Computed values

With PET-OMat-S (machine-learned potential), we obtain for Mg<sub>2</sub>Y<sub>3</sub>Au<sub>2</sub>AgIn (space group Amm2) (remark: doubtful: it relaxed to a cell whose proportions differ from the given one's by over 8%) an atomic volume of 23.2 A^3/atom.

Calculations on a Ni substitutional on Rh (NiRh) in NaRhSe<sub>2</sub> (space group R-3m) (site fraction 1/7) with hybrid DFT (HSE06) yield a calculated widest band gap in the vicinity of the Fermi level of 1.169 eV, a calculated highest occupied to lowest unoccupied eigenvalue gap of 0.000 eV, a total magnetic moment per cell of 1 μ_B and a largest local magnetic moment (spin contribution) of 1.257 μ_B.

Calculations on TlGaSe<sub>2</sub>(100) surface (space group I4/mcm) (slab thickness = 11.9 Å) with DFT (PBEsol) yield an EA of 4.98 eV.

Calculations on Hf<sub>2</sub>Mo<sub>3</sub>Si<sub>4</sub> (space group P2<sub>1</sub>/c) with DFT (r2SCAN) yield a N(E) within ~0.4 eV of E<sub>F</sub> of 0.520 states/eV per atom.

With DFT (PBEsol), we obtain for CuAuAg<sub>7</sub> (space group P312) a N(E) within ~0.4 eV of E<sub>F</sub> of 0.251 states/eV per atom, a Hill shear modulus of 33.32 GPa, a modulus of elasticity (Hill average) of 92.05 GPa, a max. Γ phonon freq. (computed cell) of 169.7 cm⁻¹, a ΔH<sub>mix</sub> relative to Au<sub>2</sub>Ag<sub>7</sub> (P-31m) and Cu<sub>2</sub>Ag<sub>7</sub> (P-31m) of -6.811 meV per atom and a VRH Poisson's ratio of 0.381.

Calculations on Mg<sub>2</sub>TiSiN<sub>4</sub> (space group Pmn2<sub>1</sub>) with hybrid DFT (HSE06) yield a unit-cell edge length a of 6.367 angstrom, a length of lattice vector b of 5.687 angstrom and a lattice parameter c of 5.044 angstrom.

With r2SCAN+D4, we obtain for a nanosheet of BiSbSe<sub>3</sub> (space group Pmn2<sub>1</sub>) (number of layers: 2) a harmonic mean of the directional hole effective masses of 0.704 m₀.

With DFT (r2SCAN), we obtain for a neutral Fe vacancy in C15 LaFe2 (space group Fd-3m) (24-atom cell) an average displacement of first-nearest-neighbor atoms away from the defect site of 0.240 angstrom and a greatest distance moved by any host atom of 0.241 angstrom.